ZnPd4La2Ge3 (space group P-4m2, #115)
functional: r²SCAN
Zn NQCC (absolute value): 9.65 MHz
highest nuclear quadrupole resonance frequency of zinc: 2.90 MHz

C3H10N2O2 (space group Pna21, #33)
functional: HSE06
calculated min. direct gap: 6.31 eV
calculated E_gap with SO coupling: 6.31 eV

Rb7H5S (space group Cmcm, #63)
functional: r2SCAN+rVV10
E_f: -0.47 eV per atom

Cr2Na2AsSe6 (space group C2/m, #12)
functional: r²SCAN
N_v at 300 K: 1.6e+20 per cm³
valence-band separation E_v1 − E_v2 within the VBM spin channel: 0.38 eV
absolute energy difference between the majority- and minority-spin VBMs: 0.23 eV

AgBa2N (space group R3m, #160)
functional: r2SCAN+rVV10
mean atoms-in-molecules (AIM) charge on Ba: 1.25 e
mean atoms-in-molecules (AIM) charge on Ag: -0.72 e
mean atoms-in-molecules (AIM) charge on N: -1.78 e

C9H14ClNO4S2 (space group P-1, #2)
functional: r2SCAN+rVV10
elastic modulus c45: -0.7 GPa
elastic modulus c46: -0.5 GPa
elastic modulus c56: 0.2 GPa

YBC (space group C2/m, #12)
functional: r²SCAN
interband ε_2 at 0.5 eV: 13
interband ε_2 at 0.75 eV: 12
interband ε_2 at 1 eV: 11
interband ε_2 at 1.25 eV: 12
interband ε_2 at 1.5 eV: 11
interband ε_2 at 2 eV: 8.1

C10H10F6N2O4 (space group P21/c)
functional: r2SCAN+rVV10 shifted to the HSE06 gap
refractive index extrapolated to infinite wavelength: 1.57
high-frequency dielectric constant ε_∞: 2.47
refractive index at a wavelength of 589 nm: 1.59
long-wavelength birefringence: 0.108
Δn at 589 nm: 0.118
Abbe coefficient: 38

VMnIr2 (space group P4/mmm)
functional: r²SCAN
electronic density of states N(E_F) with SO coupling: 0.83 per eV per atom
cohesive energy per atom with spin-orbit coupling (SOC): 5.66 eV per atom

Ag2Mg3Sr4 (space group C2/m, #12)
functional: r²SCAN
average volume per atom: 33.6 Å3/atom

Co2CrV3P6O24 (space group P1, #1)
functional: r2SCAN+U shifted to the HSE06 gap
refractive index (589 nm, 18° from c): 1.53
refractive index n at 44° from [100] (λ = 589 nm): 1.71
real part of the refractive index at 589 nm with the electric field 47° off the b axis: 1.79

GdCoSi3 (space group I4mm), 155Gd Mössbauer spectrum
functional: r²SCAN
gadolinium isomer shift δ_IS (rel. to source in SmPd3 matrix): 0.60 mm/s
quadrupole coupling eQV_zz at the Gd site: 1.80 mm/s
EFG tensor eigenvalue V_zz for Gd: 4.09 ×10²¹ V/m²
electric field gradient asymmetry η at the gadolinium nucleus: 0.00

LuEuS2 (space group R-3m, #166)
functional: r²SCAN
E_f: -2.29 eV per atom

BaSr (space group Cmmm)
functional: r²SCAN
remark: metallic, and in good metals electrons carry most of the heat
electronic thermal conductivity κ_e at 300 K estimated using the Wiedemann-Franz law: 24 W/m-K
bulk/shear modulus ratio: 1.70
longitudinal acoustic velocity: 2.47 km/s
transverse sound velocity: 1.42 km/s
mean acoustic wave velocity: 1.58 km/s
Debye temp.: 119 K
minimum lattice thermal conductivity κ_min: 0.19 W/m-K

Cu5Gd3Tl2S8 (space group Cm, #8), 155Gd Mössbauer effect
functional: r²SCAN
average isomer shift relative to the SmPd3 source: 0.54 mm/s

Cs2TlVSe4 (space group I-42m)
functional: r2SCAN+rVV10
energy separation between the two highest valence bands: 0.08 eV

LaNaTe2O8 (space group I-4, #82)
functional: r²SCAN
energy separation between the two highest valence bands: 0.00 eV

YNiPdSi2 (space group I-4m2)
functional: r²SCAN
real relative permittivity (n² − k²) at 633 nm: -3.0
dielectric loss factor ε″ at 633 nm wavelength: 9.8

Cr3Co2O12 (space group Pbcn, #60)
functional: r2SCAN+U
m_e*[001]: 1.3 m_0
effective electron mass in the b direction: 1.4 m_0

AgRhMg2 (space group P4/mmm, #123)
functional: r²SCAN
wavelength of the dip in R(λ): 420 nm
reflectivity at the dip: 45 %

C5H5O2N3 (space group P21/m, #11)
functional: r2SCAN+rVV10 shifted to the HSE06 gap
photon energy hν at the 1 per micron onset of direct absorption: 5.35 eV
calculated onset energy in excess of the band gap E_g: 0.12 eV
photon energy hν at the 10 per micron onset of direct absorption: 5.59 eV
589 nm absorption coefficient due to k-conserving transitions: 0.00 per μm
limiting efficiency of a 0.5-micrometre-thick solar cell based on the direct absorption spectrum: 0.0 %

Ni5Sc4Sr (space group P4/mmm, #123)
functional: r²SCAN
ħω_p (intraband, unscreened): 4.74 eV
minimum unscreened plasma energy over polarizations: 2.48 eV
lowest plasmon energy: 12.43 eV
−ε′/ε″ (633 nm): 0.25
solar absorptance of an opaque sample: 40 %
daylight transmittance of a 10 nm film: 44 %

Ca9O2F14 (space group P-3, #147)
functional: r2SCAN+SOC
r²SCAN bandgap including SOC: 5.07 eV

SnPdRhNi (space group I-4m2, #119)
functional: r²SCAN
EFG tensor eigenvalue V_zz for Ni: -3.52 ×10²¹ V/m²
electric field gradient asymmetry η at the nickel nucleus: 0.37
Ni NQCC (absolute value): 13.8 MHz
highest nuclear quadrupole resonance frequency of nickel: 7.04 MHz
EFG tensor eigenvalue V_zz for Rh: 4.06 ×10²¹ V/m²
electric field gradient asymmetry η at the rhodium nucleus: 0.07